First-principles data

- Al7GaO12(10-11) slab in R-3, 4 O termination above 4 Al, from the bulk band edges: r2SCAN meta-GGA CBM depth below vacuum 0.9 eV
- BaMnSbF in P4/nmm, (101) surface, ending in Sb over MnF, from the bulk band edges: r²SCAN+rVV10 CBM depth below vacuum 3.3 eV
- CuBaP2O7(001) slab in P-1, BaO termination above PO2, from the bulk band edges: r2SCAN meta-GGA CBM depth below vacuum 3.9 eV
- Li4P2O8·4H2O(001) slab in P21/c, H (out of OH) termination above O (out of OH), O, H, H, H, O, PO, LiO, O, 2 Li, O, LiO, PO, O, H, H, H, O, OH, OH and O, from the bulk band edges: HSE06 hybrid DFT CBM depth below vacuum 1.2 eV
- GaIn3O6(111) slab in Ia-3, 3 O termination above 3 O and 6 O, from the bulk band edges: HSE06 hybrid DFT CBM depth below vacuum 4.8 eV
- RhAlO3(0001) slab in P63/mmc, a half layer of AlO termination above O, from the bulk band edges: HSE06 hybrid DFT CBM depth below vacuum 3.3 eV
- Ni3Sn(PO4)4 in Pm, (010) surface, ending in 2 O over Ni2P2O4, from the bulk band edges: r2SCAN meta-GGA CBM depth below vacuum 7.7 eV
- Ca9Sn3O2 in P-3m1, (10-10) surface, ending in half a plane of Ca over CaSnO, 2 Ca and CaSn, from the bulk band edges: r2SCAN meta-GGA CBM depth below vacuum 2.0 eV